Calculated properties

Compound; Case; Theory; Remark; Result
chlorinated monoclinic HfO2(-111), with 2.3 terminal Cl and 6.9 bridging Cl per nm²; reaction Mo(PhEt)2 → Mo(PhEt)* + PhEt (Mo(PhEt)2 = bis(ethylbenzene)molybdenum), 1.31 nm² cell; r2SCAN+rVV10; "this method missed its lab check on barriers; a lower path may exist; a spin crossing wasn't calculated; includes the strain of a crowded layer; the saddle may be that of another motion"; transition-state energy relative to the separated reactants 0.72 eV
a-SiO2 (4.1 OH/nm²); "reaction O-H* + Ru(tmm)(CO)3 → O-Ru(CO)3(tmm·H)* (Ru(tmm)(CO)3 = tricarbonyl(trimethylenemethane)ruthenium) at a full inhibitor layer of (dimethylamino)dimethyl(octyl)silane (bound by SiMe2(nOct)(NMe2) + H* → SiC10H23* + C2H7N; 2.8 per nm²), 1.45 nm² periodic slab, gas held at 10 Pa"; transition-state theory on ωB97M-V//r2SCAN+rVV10; "not checked against measurements; from a constrained structure, not a true saddle; one patch of a glass that a learned potential made; the final products' energy is unknown; the slab has a lower form; with estimated vibrations"; "base-10 logarithm of the per-site net rate in s⁻¹ at 150 °C, assuming no competing reactions -38.0; base-10 logarithm of the per-site net rate in s⁻¹ at 250 °C, assuming no competing reactions -31.0; base-10 logarithm of the per-site net rate in s⁻¹ at 350 °C, assuming no competing reactions -26.3"
TiN(111), with a full layer of O in the places of the next N, and H on one O in three, carrying the product of Ru(chd)(CO)3 → Ru(chd)(CO)2* + CO; reaction Ru(chd)(CO)2* + H2 → Ru(chd)(CO)2(H2) (which leaves the surface), 0.93 nm² periodic slab model; RPBE//r2SCAN+rVV10; not checked against measurements; "ETS − EIS, with the adsorbed state as initial state (IS) 0.19 eV; transition-state energy relative to the separated reactants 0.19 eV; ΔE, separated reactants → adsorbed products -0.45 eV; overall energy change of reaction from isolated reactants to isolated products -0.67 eV; gaseous product desorption energy -0.22 eV"
clean (10-10) facet of Ru; MoOCl4 adsorbed, 0.92 nm² periodic slab model; transition-state theory on rev-vdW-DF2//r2SCAN+rVV10; "this method missed its lab check on desorption; a bond of the adsorbed molecule is much longer than in the gas; its electronic state is in doubt; r2SCAN+rVV10's magnetism here may be an artefact"; "Arrhenius E_des for intact molecular desorption at 250 °C 5.76 eV; log10 of the rate coefficient for molecular desorption in s⁻¹ at 150 °C -50.4; log10 of the rate coefficient for molecular desorption in s⁻¹ at 250 °C -37.3; log10 of the rate coefficient for molecular desorption in s⁻¹ at 350 °C -28.4; log10 of the rate coefficient for molecular desorption in s⁻¹ at 450 °C -22.0"